Computed values

We ran r2SCAN on an O atom (bonded to 3 In and 1 Zn; to 2 In and 1 Zn without the defect; 3.22 Å from the defect) at interstitial H (charge -1; as H on metal; nearest metals Zn at 1.7 Å, In at 1.8 Å, Zn at 2.9 Å, In at 3.2 Å and Ga at 3.3 Å) in amorphous InGaZnO4 of low density (4.75 g/cm³) (remark: such values missed their lab check; a learned potential made the glass; usually not the lowest form at this charge; the sign means little, as η is near 1) and found that its ¹⁷O quadrupolar coupling constant C_Q is 1.52 MHz and its asymmetry ηQ of the quadrupole coupling tensor is 0.94.
When an O atom (bonded to 1 In and 2 Zn; 3.84 Å from the defect) at interstitial H (charge -1; as a hydroxyl; nearest metals Zn at 2.5 Å, Zn at 2.6 Å, Zn at 2.7 Å, In at 2.8 Å and Zn at 3.0 Å) in amorphous indium-zinc oxide (1:1 In:Zn) is calculated with HSE06 on r²SCAN geometries (remark: such values missed their lab check; a learned potential made the glass; it may ionize in a larger cell; metals trap two of the electrons, and in HSE06 such forms are almost never as stable as charge +1; includes a lasting rearrangement of the glass), the ¹⁷O quadrupolar coupling constant C_Q is 3.49 MHz.